DFT results

optB88-vdW//r²SCAN+rVV10 gives the reaction Ge2H6 → GeH2(GeH3)* + H* on amorphous HfO$_2$ surface with an OH density of 6.7 nm⁻² (supercell area of 1.19 nm²) (remark: r2SCAN+rVV10 missed its lab check on barriers; one patch of a glass that a learned potential made; other bonds change too) an activation energy E$_a$ referenced to the adsorbed state of 1.48 eV and a transition-state energy referenced to the reactants at infinite separation of 0.79 eV.

transition-state theory on optB88-vdW//r²SCAN+rVV10 gives the reaction HfCl4 → HfCl4* (between the inhibitors) at a full inhibitor layer of butyltrihydroxysilane (bound by Si(nBu)(OH)3 → SiC4H11O3* + ½ H2; 5.1 per nm²), less one molecule per cell, on bare Ru(0001) (1.57 nm² cell, gas at 10 Pa) (remark: not checked against measurements; from a constrained structure, not a true saddle; the reference layer relaxed to a lower form; the top may be a constrained point on the way into the layer; with estimated vibrations) an Arrhenius E$_a$ of the reaction from the adsorbed state at 250 °C of 0.91 eV, a log10 of the rate constant from the adsorbed state in s⁻¹ at 250 °C of 3.6, a base-10 logarithm of the reverse rate coefficient in s⁻¹ at 250 °C of -7.0 and a log10 of the reactive uptake coefficient at 250 °C of -8.4.

ωB97M-V//r²SCAN+rVV10 predicts that the reaction O-H* + NiCp2 → O-Ni(C5H5)* + CpH (NiCp2 = bis(cyclopentadienyl)nickel) on methylated amorphous SiO2 (a model of SiOCH), with 2.8 Si-CH3 and 1.4 OH per nm² (1.45 nm² cell) (remark: not checked against measurements; one patch of a glass that a learned potential made; the slab may have a lower form) has a reaction energy from the separated reactants to the adsorbed products of -0.31 eV, an energy of the separated products relative to the separated reactants of 0.31 eV, a reaction energy between isolated reactants and isolated products, surface annealed of 0.16 eV and a byproduct desorption energy, E$_{des}$ of 0.62 eV.

r²SCAN+rVV10 gives Mo(CO)6 adsorbed on a full inhibitor layer of aniline (bound by aniline → C6H6N* + ½ H2; 2.7 per nm²) on bare W(110) (1.48 nm² cell) a shortest O–H distance between the molecule and an inhibitor (O in the molecule, H in the inhibitor) of 2.49 Å, a Δz of the precursor's Mo from the undisturbed layer's top heavy atom, positive above it of 1.6 Å and a net Bader charge of the adsorbed molecule of -0.06 e.

transition-state theory on rev-vdW-DF2//r²SCAN+rVV10 predicts that the reaction [C4H9S]* + Mo(CO)6 → [C4H9S]Mo(CO)5* + CO at a full inhibitor layer of butanethiol (bound by BuSH → C4H9S* + ½ H2; 5.6 per nm²), less one molecule per cell, on clean TiN (100) facet (supercell area 1.78 nm², p$_{gas}$ = 10 Pa) (remark: not checked against measurements; an unconfirmed saddle; the reference layer relaxed to a lower form; with estimated vibrations) has an Arrhenius E$_a$ of the reaction from the adsorbed state at 250 °C of 2.79 eV, a log10 of the rate constant from the adsorbed state in s⁻¹ at 250 °C of -16.3, a base-10 logarithm of the reverse rate coefficient in s⁻¹ at 250 °C of 3.8 and a log10 of the reactive uptake coefficient at 250 °C of -30.8.

transition-state theory on r²SCAN+rVV10 predicts that the reaction C3H7O* → C3H6O + H* at a full inhibitor layer of isopropanol (bound by iPrOH → C3H7O* + ½ H2; 3.4 per nm²) on clean Cu(111) (supercell area of 1.48 nm²) (remark: this method missed its lab check on layers' densities and losses) has an E$_a$(forward, 250 °C) in the Arrhenius rate law of 1.02 eV, a forward log10 A (A in s⁻¹, 250 °C) of 13.8, a log10 of the forward rate constant in s⁻¹ at 250 °C of 4.0, a base-10 logarithm of the reverse rate coefficient in s⁻¹ at 250 °C of 5.7, an Arrhenius desorption energy E$_{des}$ of the gaseous product, T = 250 °C of 0.45 eV and a lg(A/s⁻¹), desorption of the gaseous product, T = 250 °C of 15.6.

transition-state theory on rev-vdW-DF2//r²SCAN+rVV10 predicts that the reaction MoCl5 → MoCl4* + Cl* at a full inhibitor layer of butylphosphonic acid (bound by BuPO3H2 → PC4H10O3* + ½ H2; 4.8 per nm²), less one molecule per cell, on clean Pt(111) (supercell area 1.67 nm², p$_{gas}$ = 10 Pa) (remark: not checked against measurements; the reference layer relaxed to a lower form; with estimated vibrations) has an Arrhenius E$_a$ of the reaction from the adsorbed state at 400 °C of 0.72 eV, a log10 of the rate constant from the adsorbed state in s⁻¹ at 400 °C of 7.8, a base-10 logarithm of the reverse rate coefficient in s⁻¹ at 400 °C of 6.6 and a log10 of the site-normalized forward reaction rate in s⁻¹ at 400 °C, treating the reaction as irreversible of 3.2.

transition-state theory on HSE06-D3(BJ)//r²SCAN+rVV10 gives the reaction C8H11O3Si* + H2 → C8H12O3Si + H* at a full inhibitor layer of trimethoxy(phenyl)silane (bound by SiPh(OMe)3 + H* → SiC8H11O2* + CH4O; 1.8 per nm²) on amorphous Al$_2$O$_3$ surface with an OH density of 7.2 nm⁻² (supercell area 1.11 nm², p$_{gas}$ = 10 Pa) (remark: r2SCAN+rVV10 missed its lab check on layers' densities and losses; crowded by its periodic images; one patch of a glass that a learned potential made; the slab has a lower form; with estimated vibrations) an Arrhenius E$_a$ of the reaction from the adsorbed state at 250 °C of 1.71 eV, a log10 of the rate constant from the adsorbed state in s⁻¹ at 250 °C of -5.9 and a log10 of the reactive uptake coefficient at 250 °C of -24.8.